DFT results

NiSi₂ (No. 225), Re dopant on a Ni site, 1 in 8 by optB88-vdW (remark: doubtful: it includes the strain energy of another functional's geometry) → substitution energy E_sub 1.20 eV
α-TiAu, Y dopant on a Ti site, 1 in 16 by DFT (LDA) (remark: doubtful: it includes the strain energy of another functional's geometry) → substitution energy E_sub 0.70 eV